We ran CCSD(T)//ωB97X-D3(BJ) on the vapor-phase ligand metathesis of NiHCl with BH3 giving NiH2 and BH2Cl (remark: not checked against measurements; a large T1 diagnostic; a ground state's spin is unsure) and found that its molar reaction enthalpy ΔrH at T = 298 K is 57.5 kJ mol⁻¹.
When the gas-phase protolysis TiCl4 + CH3CH2OH → Ti(CH3CH2O)Cl3 + HCl is calculated with r2SCAN-D4//ωB97X-D3(BJ) (remark: the same calculation in ωB97M-V missed its lab check on transition metals' reaction enthalpies), the molar reaction enthalpy ΔrH at T = 298 K is -20.8 kJ mol⁻¹.
When the gas-phase ligand exchange BCl(CH2CH3)2 + Zn(C2H5)2 → B(CH2CH3)3 + Zn(C2H5)Cl is calculated with PBE0-D3(BJ)//ωB97X-D3(BJ) (remark: not checked against measurements), the molar reaction enthalpy ΔrH at T = 298 K is -72.3 kJ mol⁻¹.
We ran PW6B95-D3(BJ)//ωB97X-D3(BJ) on the gas-phase abstraction Pt(CH3)2(cod) + NH2 → Pt(cyclo[CH2CH2CHCHCH2CHCHCH])(CH3)2 + NH3 (cod: 1,5-cyclooctadiene) (remark: the same calculation in ωB97M-V missed its lab check on transition metals' reaction enthalpies) and found that its molar reaction enthalpy ΔrH at T = 298 K is -81.0 kJ mol⁻¹.
We ran r2SCAN-D4//ωB97X-D3(BJ) on the gas-phase protolysis Ni(EtCp)2 + CH3OH → Ni(CH3O)(EtCp) + EtCpH (EtCpH: 1-ethylcyclopentadiene) (remark: the same calculation in ωB97M-V missed its lab check on transition metals' reaction enthalpies) and found that its molar reaction enthalpy ΔrH at T = 298 K is 93.3 kJ mol⁻¹.
We ran CCSD(T)//ωB97X-D3(BJ) on the gas-phase protolysis WO(NH2)2F2 + NH3 → WO(NH2)3F + HF (remark: the same calculation in ωB97M-V missed its lab check on transition metals' reaction enthalpies) and found that its molar reaction enthalpy ΔrH at T = 298 K is 36.3 kJ mol⁻¹.
We ran rev-vdW-DF2//PBE0-D3(BJ) on the gas-phase reaction IrCl3 → IrCl2 + Cl (remark: not checked against measurements; spin-orbit coupling is treated only roughly) and found that its enthalpy change for the reaction at 298 K is 286.3 kJ mol⁻¹.
When the gas-phase ligand exchange HfH2I2 + SiH4 → HfH3I + SiH3I is calculated with ωB97M-V//ωB97X-D3(BJ) (remark: not checked against measurements), the molar reaction enthalpy ΔrH at T = 298 K is 122.8 kJ mol⁻¹, the Gibbs free energy of reaction at 100 °C and 1 bar is 117.3 kJ mol⁻¹, the Gibbs free energy of reaction at 200 °C and 1 bar is 115.3 kJ mol⁻¹, the Gibbs free energy of reaction at 300 °C and 1 bar is 113.2 kJ mol⁻¹ and the Gibbs free energy of reaction at 400 °C and 1 bar is 110.9 kJ mol⁻¹.
When the abstraction Hf(CH3O)4(g) + Br(g) → Hf(CH3O)3(HCHO)(g) + HBr(g) is calculated with r2SCAN-D4//ωB97X-D3(BJ) (remark: the same calculation in ωB97M-V missed its lab check on transition metals' reaction enthalpies), the molar reaction enthalpy ΔrH at T = 298 K is 7.9 kJ mol⁻¹.
We ran r2SCAN-D4//ωB97X-D3(BJ) on the gas-phase oxidative addition Pt(CH3)2(CO)2 + N2H4 → Pt(CH3)2(NH2)2(CO)2 (remark: the same calculation in ωB97M-V missed its lab check on transition metals' reaction enthalpies) and found that its molar reaction enthalpy ΔrH at T = 298 K is 33.1 kJ mol⁻¹.
When the gas-phase conversion of RhCl3 to Rh(CH3S)Cl2 via protonolysis by CH3SH with release of HCl is calculated with PW6B95-D3(BJ)//ωB97X-D3(BJ) (remark: the same calculation in ωB97M-V missed its lab check on transition metals' reaction enthalpies; a ground state's spin is unsure), the molar reaction enthalpy ΔrH at T = 298 K is -83.1 kJ mol⁻¹.
We ran CCSD(T)//ωB97X-D3(BJ) on the gas-phase silylation Co(CH2CHCH2)(CO)3 + Si2Cl6 → Co(SiCl3)(CO)3 + SiCl3CH2CHCH2 (remark: not checked against measurements; a large T1 diagnostic; an atom bridges the metal and another atom in the product) and found that its molar reaction enthalpy ΔrH at T = 298 K is 11.2 kJ mol⁻¹.
We ran ωB97M-V//ωB97X-D3(BJ) on the gas-phase silylation Ta((CH3)3CN)(N(CH3)2)3 + SiH2Cl2 → Ta((CH3)3CN)(N(CH3)2)2(SiHCl2) + HN(CH3)2 (remark: not checked against measurements) and found that its molar reaction enthalpy ΔrH at T = 298 K is 57.5 kJ mol⁻¹, its Gibbs free energy of reaction at 100 °C and 1 bar is 49.9 kJ mol⁻¹, its Gibbs free energy of reaction at 200 °C and 1 bar is 48.7 kJ mol⁻¹, its Gibbs free energy of reaction at 300 °C and 1 bar is 47.7 kJ mol⁻¹ and its Gibbs free energy of reaction at 400 °C and 1 bar is 46.8 kJ mol⁻¹.
We ran ωB97M-V//ωB97X-D3(BJ) on the gas-phase reaction of CpMo(CO)2(allyl) with AlH(CH3)2 to give CpMo(CO)2H and Al(CH2CHCH2)(CH3)2 (remark: not checked against measurements) and found that its molar reaction enthalpy ΔrH at T = 298 K is 127.1 kJ mol⁻¹, its Gibbs free energy of reaction at 100 °C and 1 bar is 116.7 kJ mol⁻¹, its Gibbs free energy of reaction at 200 °C and 1 bar is 113.5 kJ mol⁻¹, its Gibbs free energy of reaction at 300 °C and 1 bar is 110.2 kJ mol⁻¹ and its Gibbs free energy of reaction at 400 °C and 1 bar is 106.8 kJ mol⁻¹.
When the gas-phase protolysis Nb(N(CH3)2)5 + CH3CH(CH3)OH → Nb(CH3CH(CH3)O)(N(CH3)2)4 + HN(CH3)2 is calculated with PW6B95-D3(BJ)//ωB97X-D3(BJ) (remark: the same calculation in ωB97M-V missed its lab check on transition metals' reaction enthalpies), the molar reaction enthalpy ΔrH at T = 298 K is -56.8 kJ mol⁻¹.
When the gas-phase conversion of Al(CH3O)2(CH3) to Al(CH3O)3 via protonolysis by CH3OH with release of CH4 is calculated with r2SCAN-D4//ωB97X-D3(BJ), the molar reaction enthalpy ΔrH at T = 298 K is -130.1 kJ mol⁻¹.
We ran r2SCAN-D4//ωB97X-D3(BJ) on the abstraction SiH(CH3)3(g) + NH2(g) → SiH(CH2)(CH3)2(g) + NH3(g) and found that its molar reaction enthalpy ΔrH at T = 298 K is -25.0 kJ mol⁻¹.
We ran ωB97M-V//ωB97X-D3(BJ) on the gas-phase ligand exchange Nb((CH3)3CN)(N(CH3)2)3 + Zn(C2H5)2 → Nb((CH3)3CN)(N(CH3)2)2(C2H5) + Zn(N(CH3)2)(C2H5) (remark: not checked against measurements) and found that its molar reaction enthalpy ΔrH at T = 298 K is 60.7 kJ mol⁻¹, its Gibbs free energy of reaction at 100 °C and 1 bar is 50.2 kJ mol⁻¹, its Gibbs free energy of reaction at 200 °C and 1 bar is 47.8 kJ mol⁻¹, its Gibbs free energy of reaction at 300 °C and 1 bar is 45.4 kJ mol⁻¹ and its Gibbs free energy of reaction at 400 °C and 1 bar is 43.0 kJ mol⁻¹.
We ran ωB97M-V//ωB97X-D3(BJ) on the gas-phase reaction Ru(dmbd)(CO)2 + Si(CH3)(OSiH3)3 → Ru(Si(OSiH3)3)(dmbd)(CH3)(CO)2 (second reactant: a molecular model of a methyl; surface modeled: a low-k organosilicate; dmbd: 2,3-dimethylbutadiene) (remark: not checked against measurements; the pair has a much lower bound form, so the molecule may stay on the site instead) and found that its molar reaction enthalpy ΔrH at T = 298 K is -16.1 kJ mol⁻¹, its Gibbs free energy of reaction at 100 °C and 1 bar is 66.0 kJ mol⁻¹, its Gibbs free energy of reaction at 200 °C and 1 bar is 88.0 kJ mol⁻¹, its Gibbs free energy of reaction at 300 °C and 1 bar is 109.7 kJ mol⁻¹ and its Gibbs free energy of reaction at 400 °C and 1 bar is 131.1 kJ mol⁻¹.
We ran ωB97M-V//ωB97X-D3(BJ) on vapor-phase SiHCl insertion into a bond of SnCl4 producing Sn(SiHCl2)Cl3 and found that its molar reaction enthalpy ΔrH at T = 298 K is -226.9 kJ mol⁻¹, its Gibbs free energy of reaction at 100 °C and 1 bar is -169.9 kJ mol⁻¹, its Gibbs free energy of reaction at 200 °C and 1 bar is -153.5 kJ mol⁻¹, its Gibbs free energy of reaction at 300 °C and 1 bar is -137.2 kJ mol⁻¹ and its Gibbs free energy of reaction at 400 °C and 1 bar is -120.9 kJ mol⁻¹.
When the gas-phase conversion of Ir(CH3O)F5 to Ir(CH3O)2F4 via protonolysis by CH3OH with release of HF is calculated with r2SCAN-D4//ωB97X-D3(BJ) (remark: the same calculation in ωB97M-V missed its lab check on transition metals' reaction enthalpies; strong spin-orbit coupling is left out), the molar reaction enthalpy ΔrH at T = 298 K is -48.6 kJ mol⁻¹.
We ran PW6B95-D3(BJ)//ωB97X-D3(BJ) on the gas-phase ligand exchange Ti(CH3)2Cp2 + AlH3 → TiH(CH3)2Cp + AlH2Cp (remark: not checked against measurements) and found that its molar reaction enthalpy ΔrH at T = 298 K is 90.3 kJ mol⁻¹.
When the gas-phase ligand exchange BBr3 + BCl3 → BBr2Cl + BBrCl2 is calculated with CCSD(T)//ωB97X-D3(BJ) (remark: not checked against measurements), the molar reaction enthalpy ΔrH at T = 298 K is 0.8 kJ mol⁻¹.
When the gas-phase protolysis InCl3 + CH3CH2OH → In(CH3CH2O)Cl2 + HCl is calculated with ωB97M-V//ωB97X-D3(BJ), the molar reaction enthalpy ΔrH at T = 298 K is 76.4 kJ mol⁻¹, the Gibbs free energy of reaction at 100 °C and 1 bar is 80.2 kJ mol⁻¹, the Gibbs free energy of reaction at 200 °C and 1 bar is 81.8 kJ mol⁻¹, the Gibbs free energy of reaction at 300 °C and 1 bar is 83.4 kJ mol⁻¹ and the Gibbs free energy of reaction at 400 °C and 1 bar is 85.0 kJ mol⁻¹.
When the gas-phase reaction of (η5-C5H5)Rh(CO)2 with CH3CH2OH to form Rh(CH3CH2O)(CO)2 and C5H6 is calculated with ωB97M-V//ωB97X-D3(BJ) (remark: this method missed its lab check on transition metals' reaction enthalpies), the molar reaction enthalpy ΔrH at T = 298 K is 149.9 kJ mol⁻¹, the Gibbs free energy of reaction at 100 °C and 1 bar is 149.5 kJ mol⁻¹, the Gibbs free energy of reaction at 200 °C and 1 bar is 149.5 kJ mol⁻¹, the Gibbs free energy of reaction at 300 °C and 1 bar is 149.5 kJ mol⁻¹ and the Gibbs free energy of reaction at 400 °C and 1 bar is 149.6 kJ mol⁻¹.
When the abstraction AlH(CH3)2(g) + O(g) → AlH(CH2)(CH3)(g) + OH(g) is calculated with ωB97M-V//ωB97X-D3(BJ), the molar reaction enthalpy ΔrH at T = 298 K is -19.3 kJ mol⁻¹, the Gibbs free energy of reaction at 100 °C and 1 bar is -26.9 kJ mol⁻¹, the Gibbs free energy of reaction at 200 °C and 1 bar is -29.6 kJ mol⁻¹, the Gibbs free energy of reaction at 300 °C and 1 bar is -32.4 kJ mol⁻¹ and the Gibbs free energy of reaction at 400 °C and 1 bar is -35.3 kJ mol⁻¹.
When vapor-phase SiF2 insertion into a bond of RuCl2(CO)3 producing Ru(SiClF2)Cl(CO)3 is calculated with ωB97M-V//ωB97X-D3(BJ) (remark: this method missed its lab check on transition metals' reaction enthalpies), the molar reaction enthalpy ΔrH at T = 298 K is -278.6 kJ mol⁻¹, the Gibbs free energy of reaction at 100 °C and 1 bar is -211.8 kJ mol⁻¹, the Gibbs free energy of reaction at 200 °C and 1 bar is -193.3 kJ mol⁻¹, the Gibbs free energy of reaction at 300 °C and 1 bar is -174.8 kJ mol⁻¹ and the Gibbs free energy of reaction at 400 °C and 1 bar is -156.4 kJ mol⁻¹.
We ran CCSD(T)//ωB97X-D3(BJ) on the gas-phase conversion of MoOCl4 to MoOBrCl3 via protonolysis by HBr with release of HCl (remark: the same calculation in ωB97M-V missed its lab check on transition metals' reaction enthalpies) and found that its molar reaction enthalpy ΔrH at T = 298 K is -6.7 kJ mol⁻¹.
When the oxidative addition MoBr4(g) + CH3OH(g) → MoH(CH3O)Br4(g) is calculated with r2SCAN-D4//ωB97X-D3(BJ) (remark: the same calculation in ωB97M-V missed its lab check on transition metals' reaction enthalpies), the molar reaction enthalpy ΔrH at T = 298 K is 69.6 kJ mol⁻¹.
We ran r2SCAN-D4//ωB97X-D3(BJ) on the gas-phase ligand exchange Ti(N(CH3)2)2Cl2 + Zn(C2H5)2 → Ti(N(CH3)2)2(C2H5)Cl + Zn(C2H5)Cl (remark: not checked against measurements) and found that its molar reaction enthalpy ΔrH at T = 298 K is 32.4 kJ mol⁻¹.
When the vapor-phase ligand metathesis of Sc(CH3)Br2 with Al(CH3)3 giving Sc(CH3)2Br and Al(CH3)2Br is calculated with CCSD(T)//ωB97X-D3(BJ) (remark: not checked against measurements), the molar reaction enthalpy ΔrH at T = 298 K is 59.0 kJ mol⁻¹.
When the abstraction Si(OCH3)4(g) + OH(g) → Si(OCH2)(OCH3)3(g) + H2O(g) is calculated with r2SCAN-D4//ωB97X-D3(BJ), the molar reaction enthalpy ΔrH at T = 298 K is -92.6 kJ mol⁻¹.